First-principles data

formula & space group & system & functional & remark & net spin moment of the cell [μB] & largest spin moment on one atom [μB] \\
\hline
AlGa$_{2}$As$_{3}$ & Imm2, orthorhombic & Fe replacing Ga, 1 in 10 & PBEsol & doubtful: the moment doesn't fit the electron count, so bands are partly filled on this k-mesh & 4.539 & 3.089 \\
germanium selenide & Pnma, orthorhombic & neutral Ge vacancy, under +2% of biaxial strain in the (100) plane, 32-atom cell & PBE & doubtful & 0.295 & 0.021 \\